PET-OMAD-S+D3(BJ) (machine-learned potential) gives ZnMg₆O₇ (R-3m) (+0.5% (11-20) biaxial strain) a strain energy of 0.559 meV atom⁻¹ and an average in-plane stress (σxx + σyy)/2 (tensile > 0) of 1.958 GPa. rev-vdW-DF2 gives ordered MoSe₀.₅Te₁.₅ (P3m1) (+0.75% (0001) biaxial strain) an a of 3.502 angstrom, a cell parameter along the c axis of 13.74 angstrom, a crystallographic density Dx of 7.439 g cm⁻³, a mean nearest-neighbour (NN) spacing of 2.677 angstrom, a d_min(Mo–first shell) of 2.575 angstrom and a longest Mo–X distance (X = first-shell neighbor) of 2.735 angstrom. HSE06@PBE predicts that CdI2-type MgI2 (P-3m1) has a calculated Eg (direct) of 4.742 eV. revPBE+D3(BJ) predicts that InAlPBi (Pmm2) (remark: without LO-TO splitting) has a top zone-centre optical mode of 372 cm-1. HSE gives a nanosheet of Bi₂Te₂S (uniaxial ε = +1.2% along the shortest lattice translation) an ionization energy of 5.96 eV. HSE06@PBE gives SnZrSe₄ (I-4) a calculated Eg (direct) of 1.973 eV. revPBE+D3(BJ) gives SnMgS₂ (P4/mmm) a mean density of states in a window of roughly ±0.2 eV centred on EF of 0.059 states/eV per atom. GGA-PBE gives Al3As2Sb (P3m1) a formation energy from the elements of -0.35 eV per atom.